DFT results

## diffusion of the Al vacancy along the metastable form of the coincidence interface of IrAl(110) with O-terminated α-quartz SiO2(0001), periodic interface cell with 10:6 surface cells, 0° between the lattices, SiO2 strain 1.4% × -0.6%
DFT (r2SCAN) results
remark: this method missed its lab check; an idealized interface; the clean interface may be only metastable
segregation energy relative to the same defect in bulk IrAl (negative = favourable): 0.97 eV

## grain-boundary diffusion of Al vacancies along the Σ3 (111)[1-10] symmetric tilt boundary of CsCl-type IrAl
RPBE results
remark: not checked against measurements
segregation energy relative to the same defect in bulk IrAl (negative = favourable): 1.61 eV

## diffusion of the Ir self-interstitial along the coincidence interface of IrAl(110) with Ta-terminated WC-type TaN(0001), periodic interface cell with 9:16 surface cells, 5.9° between the lattices, TaN strain -0.4% × -4.2%
DFT (PBEsol) results
remark: the same calculation in r2SCAN missed its lab check; an idealized interface
segregation energy relative to the same defect in bulk IrAl (negative = favourable): -3.72 eV